MnNi2As (Fm-3m) | r2SCAN | heat of formation: -0.2 eV/atom
Sr3Ca3P4 (R32) | LAK | heat of formation: -1.2 eV/atom
Rb2RhO2 (C2/m) | r2SCAN | heat of formation: -1.1 eV/atom
CaAgI3 (C2/m) | r2SCAN+rVV10 | heat of formation: -1.2 eV/atom
PtBe2 (I4/mmm) | PBE | heat of formation: -0.5 eV/atom
CsCoPdF5 (Imma) | r2SCAN+rVV10 | heat of formation: -2.2 eV/atom
CrV5O6 (R-3m) | r2SCAN+U | heat of formation: -2.0 eV/atom
CsLiTe (P4/nmm) | r2SCAN | heat of formation: -1.3 eV/atom
YBO2Se (Cmc21) | r2SCAN | heat of formation: -2.7 eV/atom
3C-SiC (F-43m) | r2SCAN | heat of formation: -0.3 eV/atom [measured: formation enthalpy = -65.3 kJ/mol (β, cubic, 298 K)]
SmErCl6 (P-6) | r2SCAN | heat of formation: -2.6 eV/atom
KCaBiF6 (P-6) | HSE06 | heat of formation: -3.1 eV/atom